Simulation summary

With B3LYP, we obtain for ordered AlP$_{0.25}$Sb$_{0.5}$As$_{0.25}$ (Pmm2, no. 25) (at 8 GPa) a calculated band gap E$_{g}$ of 1.86 eV.
With PET-OMat-S (machine-learned potential), we obtain for VSeTe (P-3m1, no. 164) (P-3m1 order with 10% unlike pairs) (remark: doubtful: it includes the strain energy of another functional's geometry) a relative energy vs. the P-6m2 ordering with 30% heteroatomic pairs of -18.63 meV per atom.
With LDA, we obtain for the iron nickel silicide Fe$_{3}$Ni$_{3}$Si$_{2}$ (Pmmm, no. 47) (+2% biaxial strain in the (100) plane, other dimensions held) a near-Fermi-level density of states (DOS, window half-width ≈ 0.2 eV) of 0.743 states/eV per atom, a near-E$_{F}$ spin polarization of -57.99 % and a max. atomic spin moment m$_{s}$ of 2.130 μ_B.
Calculations on ordered HfI$_{1.5}$Br$_{1.5}$ (Pm, no. 6) with LDA (remark: doubtful) yield a near-Fermi-level density of states (DOS, window half-width ≈ 0.2 eV) of 0.378 states/eV per atom.
Calculations on ordered Sn$_{0.5}$Ge$_{0.5}$Sb$_{2}$Te$_{4}$ (R-3m, no. 166) with HSE06 yield a calculated direct band gap of 0.485 eV.
With LDA, we obtain for In$_{2}$GaP$_{2}$As (Imm2, no. 44) a directionally averaged hole effective mass (harmonic mean) of 0.100 m0.
Calculations on γ-nickel with PBEsol yield a density ρ of 9.392 g/cc, an average nearest-neighbor distance ⟨d$_{NN}$⟩ of 2.448 Å, an a-axis lattice constant of 3.462 Å and an average Ni-site bond length (12 nearest neighbors) of 2.448 Å. In the lab, it shows a density of 8.9 g/cm³ (cubic, 293 K) and a = 3.524 Å (fcc, 298 K, 99.99% Ni).
With PET-OMat-S (machine-learned potential), we obtain for β-tin germanium (I4$_{1}$/amd, no. 141) (remark: without LO-TO splitting) a highest-frequency Γ mode without LO–TO splitting of 160 1/cm. When Ge (diamond type, Fd-3m) is measured, the highest zone-centre phonon is 301 cm⁻¹ (Raman scattering).
With PW91, we obtain for a 2D slab of barium tin oxide Ba$_{3}$SnO$_{4}$ (-1% uniaxial strain along a shortest lattice vector) (remark: doubtful) an ionization potential (IP) of 3.34 eV.
With PBE, we obtain for a 2D slab of bismuth tantalum selenide BiTaSe$_{4}$ (-1% uniaxial strain in its plane, at right angles to a shortest lattice vector) a lateral strain ε$_{lat}$ (in-plane) of 0.376 %.
With PBE, we obtain for NbTaCs<sub>2</sub>O<sub>6</sub> (No. 123) a CBM effective mass of 0.40 m0.
Calculations on B2 CoFe with PBE yield a N(E$_{F}$) of 0.734 states/eV per atom, a mean magnitude of the group velocity on the Fermi surface of 3.410 10⁵ m/s, a near-E$_{F}$ spin polarization of -60.78 %, a max. atomic spin moment m$_{s}$ of 2.809 μ_B and an E − E(Imma) of -24.13 meV per atom. Experiment gives CoFe (Pm-3m) an ordered moment of 2.8 μB (for Fe, ordered alloy, approximate, neutron diffraction and magnetization).
Calculations on Ru (elemental ruthenium) (Im-3m, no. 229) with LDA yield a near-Fermi-level density of states (DOS, window half-width ≈ 0.2 eV) of 1.980 states/eV per atom and a mean magnitude of the group velocity on the Fermi surface of 3.636 10⁵ m/s.
Calculations on the copper bismuth telluride CuBiTe$_{2}$ (P3m1, no. 156) with PBEsol yield a near-Fermi-level density of states (DOS, window half-width ≈ 0.2 eV) of 0.406 states/eV per atom and a mean magnitude of the group velocity on the Fermi surface of 4.109 10⁵ m/s.
Calculations on the strontium lead hafnium oxide SrPbHf$_{2}$O$_{6}$ (P4/mmm, no. 123) with MACE-MPA-0 (machine-learned potential) yield a G$_{H}$ of 90.25 GPa, an E$_{VRH}$ of 229.7 GPa, an elastic tensor component C$_{11}$ of 324.8 GPa, an elastic tensor component C$_{12}$ of 92.87 GPa, an elastic tensor component C$_{13}$ of 89.63 GPa and an elastic tensor component C$_{33}$ of 320.0 GPa.
With r2SCAN, we obtain for LiBiHfTiO$_{6}$ (F-43m, no. 216) an a-axis lattice constant of 7.917 Å, a density ρ of 7.206 g/cc, an average nearest-neighbor distance ⟨d$_{NN}$⟩ of 2.113 Å, a d$_{min}$(Hf–first shell) of 2.029 Å and a longest Hf bond length in the first coordination shell of 2.029 Å.